crystal, case, method, remark, result
boron ingress at the (10-10) face of ruthenium, "from the most stable adsorbed state of B to its most stable absorbed state at depth ≤ 2.15 Å, at 1.4 atoms/nm²", r²SCAN+rVV10 + harmonic transition-state theory on rescaled rev-vdW-DF2 geometries and vibrations, not checked against measurements, common logarithm of the first-order rate constant (s⁻¹) at 200 °C -3.7; common logarithm of the first-order rate constant (s⁻¹) at 300 °C -0.8; common logarithm of the first-order rate constant (s⁻¹) at 400 °C 1.2
N in-diffusion at C49-TiSi2(021) with Si termination, "axes a < c < b, the most weakly bound atom of an adsorbed layer of 4.9 N atoms/nm² (4 per cell), with the others left on the surface, from its most stable site on the surface to that up to 2.37 Å deep", r²SCAN+rVV10 + harmonic transition-state theory on rescaled rev-vdW-DF2 geometries and vibrations, not checked against measurements; the real surface would probably be partly covered by its own adatoms, common logarithm of the first-order rate constant (s⁻¹) at 200 °C -4.1; common logarithm of the first-order rate constant (s⁻¹) at 300 °C -1.1; common logarithm of the first-order rate constant (s⁻¹) at 400 °C 1.0
amorphous SiBCN with 8% H (modelled as Si28B24N54C8H10), "reaction B-C + HBr → B-Br + H-C of one molecule with one B-C bond, at one 1.61 Å bond picked for a low transition state and for a low product, with the attacked B bonded to 2 N and 1 C, and the leaving C to 4 B at angles of 109°, 111° and 118° to the bond", transition-state theory on r²SCAN+rVV10, not checked against measurements; the glass is a bond-switching model; this glass's gap and easiest reactions may be those of defects; no tunnelling or back reaction, "lg k at 400 °C (rate constant k in s⁻¹, reactant molecule already beside the bond) -3.1; log₁₀ k_eff (effective rate per bond in s⁻¹, equilibrium with 1 bar gas, 400 °C) -4.8; lg k at 900 °C (rate constant k in s⁻¹, reactant molecule already beside the bond) 3.6; log₁₀ k_eff (effective rate per bond in s⁻¹, equilibrium with 1 bar gas, 900 °C) -0.2"
near-surface diffusion of Cl away from the bulk in Si/Ti-terminated Ti5Si3(0001), "from the preferred subsurface site in the top 2.15 Å to the preferred adsorption site, at 2.1 Cl atoms per nm²", rev-vdW-DF2 + harmonic transition-state theory, "not checked against measurements; run without spin, though it may be magnetic", common logarithm of the first-order rate constant (s⁻¹) at 200 °C -6.8; common logarithm of the first-order rate constant (s⁻¹) at 300 °C -3.4; common logarithm of the first-order rate constant (s⁻¹) at 400 °C -1.0
amorphous As2Se3, "reaction As-Se + HCl → As-Cl + H-Se of one molecule with one As-Se bond, at one 2.43 Å bond picked for a low transition state and for a low product, with the attacked As bonded to 3 Se, and the leaving Se to 2 As at an angle of 88° to the bond", transition-state theory on r²SCAN+rVV10, not checked against measurements; a learned potential made the glass; may be several orders of magnitude too high; the highest of 2 saddles; a higher saddle may lie on the way; no tunnelling or back reaction, "lg k at 25 °C (rate constant k in s⁻¹, reactant molecule already beside the bond) 4.9; log₁₀ k_eff (effective rate per bond in s⁻¹, equilibrium with 1 bar gas, 25 °C) -1.4"
oxygen ingress at the (100) face of tungsten, "from the most stable adsorbed state of O to its most stable absorbed state at depth ≤ 2.15 Å, at 1.2 atoms/nm²", RPBE + harmonic transition-state theory on rescaled rev-vdW-DF2 geometries and vibrations, the same calculation in rev-vdW-DF2 missed its lab check, common logarithm of the first-order rate constant (s⁻¹) at 200 °C -40.8; common logarithm of the first-order rate constant (s⁻¹) at 300 °C -31.5; common logarithm of the first-order rate constant (s⁻¹) at 400 °C -25.0
outward Cl migration at the Al-terminated (110) surface of TiAl in its γ phase, "indices of the four-atom cell, 1.5 Cl atoms/nm², from its most stable site up to 2.15 Å deep to that on the surface", RPBE + harmonic transition-state theory on rescaled rev-vdW-DF2 geometries and vibrations, "not checked against measurements; metastable, as a structure with a displaced host atom lies lower; the saddle leads to a state with a displaced host atom", common logarithm of the first-order rate constant (s⁻¹) at 200 °C 11.6; common logarithm of the first-order rate constant (s⁻¹) at 300 °C 11.8; common logarithm of the first-order rate constant (s⁻¹) at 400 °C 12.1
near-surface diffusion of O away from the bulk in Ni/Si-terminated NiSi(010), "b < a < c setting, 1.7 O/nm², from the most stable site 2.15–4.3 Å deep to the most stable site within 2.15 Å of the surface", BEEF-vdW + harmonic transition-state theory on rescaled rev-vdW-DF2 geometries and vibrations, "not checked against measurements; metastable, as a structure with a displaced host atom lies lower; rough, as the saddle is mainly a motion of other atoms; the saddle leads to a state with a displaced host atom", common logarithm of the first-order rate constant (s⁻¹) at 200 °C 11.8; common logarithm of the first-order rate constant (s⁻¹) at 300 °C 12.0; common logarithm of the first-order rate constant (s⁻¹) at 400 °C 12.2
"amorphous SiO2 of ordinary density, built by bond switching", "reaction Si-O + H2 → Si-H + H-O of one molecule with one Si-O bond, at one 1.62 Å bond picked as typical, with the attacked Si bonded to 4 O, and the leaving O to 2 Si at an angle of 127° to the bond", transition-state theory on r²SCAN+rVV10, not checked against measurements; the glass is a bond-switching model; may be several orders of magnitude too high; no tunnelling or back reaction, "lg k at 25 °C (rate constant k in s⁻¹, reactant molecule already beside the bond) -34.8; log₁₀ k_eff (effective rate per bond in s⁻¹, equilibrium with 1 bar gas, 25 °C) -39.8"
outward B diffusion at Rh(100), "from the preferred subsurface site in the top 2.15 Å to the preferred adsorption site, at 1.7 B atoms per nm²", rev-vdW-DF2 + harmonic transition-state theory, not checked against measurements, common logarithm of the first-order rate constant (s⁻¹) at 200 °C 11.3; common logarithm of the first-order rate constant (s⁻¹) at 300 °C 11.7; common logarithm of the first-order rate constant (s⁻¹) at 400 °C 12.0
inward diffusion of B at the Mo(111) surface, "1.9 B atoms/nm², from its most stable site up to 2.15 Å deep to that 2.15 to 4.3 Å deep", RPBE + harmonic transition-state theory on rescaled rev-vdW-DF2 geometries and vibrations, not checked against measurements; a host atom moved far off its site, common logarithm of the first-order rate constant (s⁻¹) at 200 °C -9.3; common logarithm of the first-order rate constant (s⁻¹) at 300 °C -5.5; common logarithm of the first-order rate constant (s⁻¹) at 400 °C -2.8
near-surface diffusion of O away from the bulk in Al/Ru-terminated RuAl(110), "O coverage 5.3 nm⁻² (4 per cell), least strongly bound atom, lowest-energy site at depth 2.15–4.3 Å → lowest-energy subsurface site at depth ≤ 2.15 Å, others stay on the surface", r²SCAN+rVV10 + harmonic transition-state theory on rescaled rev-vdW-DF2 geometries and vibrations, not checked against measurements; the slab may have a lower magnetic state, common logarithm of the first-order rate constant (s⁻¹) at 200 °C -0.1; common logarithm of the first-order rate constant (s⁻¹) at 300 °C 2.2; common logarithm of the first-order rate constant (s⁻¹) at 400 °C 3.8
outward Cl diffusion at Cu(100), "Cl at 1.7 atoms/nm², initial state the most stable site 2.15–4.3 Å beneath the surface, final state the most stable surface site", r²SCAN+rVV10 + harmonic transition-state theory on rescaled rev-vdW-DF2 geometries and vibrations, "not checked against measurements; metastable, as a structure with a displaced host atom lies over 1 eV lower; a lower route may have been missed; the saddle leads to a state with a displaced host atom", common logarithm of the first-order rate constant (s⁻¹) at 200 °C 11.7; common logarithm of the first-order rate constant (s⁻¹) at 300 °C 11.9; common logarithm of the first-order rate constant (s⁻¹) at 400 °C 12.0
Si44O66 model of amorphous SiOₓ with x = 1.5, "reaction Si-O + HCl → Si-Cl + H-O of one molecule with one Si-O bond, attack on Si bonded to 3 O and 1 Si at one representative 1.63 Å bond, leaving O bonded to 2 Si, 146° bond angle at that O", transition-state theory on r²SCAN+rVV10, "not checked against measurements; the glass is a bond-switching model; may be several orders of magnitude too high; rough, as the saddle's unstable mode wasn't resolved; the attacked bond doesn't fully break; no tunnelling or back reaction", "lg k at 25 °C (rate constant k in s⁻¹, reactant molecule already beside the bond) -7.8; log₁₀ k_eff (effective rate per bond in s⁻¹, equilibrium with 1 bar gas, 25 °C) -18.7"
H migration (outward) at PtSi(011) (Si termination), "axes b < a < c, the most weakly bound atom of an adsorbed layer of 10.1 H atoms/nm² (8 per cell), with the others left on the surface, from its most stable site up to 2.37 Å deep to that on the surface, no tunneling", BEEF-vdW + harmonic transition-state theory on rescaled rev-vdW-DF2 geometries and vibrations, not checked against measurements, common logarithm of the first-order rate constant (s⁻¹) at 200 °C 9.4; common logarithm of the first-order rate constant (s⁻¹) at 300 °C 10.1; common logarithm of the first-order rate constant (s⁻¹) at 400 °C 10.5
non-crystalline Hf2Si2O5N2, "reaction Hf-O + NH3 → Hf-NH2 + H-O of one molecule with one Hf-O bond, at one 1.89 Å bond picked as typical, with the attacked Hf bonded to 3 O and 2 N, and the leaving O to 1 Si and 1 Hf at an angle of 157° to the bond", transition-state theory on r²SCAN+rVV10, not checked against measurements; a learned potential made the glass; may be several orders of magnitude too high; the search is unsure in glasses with a metal; the attacked bond doesn't fully break; no tunnelling or back reaction, "lg k at 25 °C (rate constant k in s⁻¹, reactant molecule already beside the bond) -28.1; log₁₀ k_eff (effective rate per bond in s⁻¹, equilibrium with 1 bar gas, 25 °C) -28.1"